DFT results

crystal & space group & functional & formation energy [eV per atom] \\
\hline
Ga$_2$AlLa$_3$Sr$_3$Si$_3$ & C2, no. 5 & PET-OMat-S (machine-learned potential) & -0.52 \\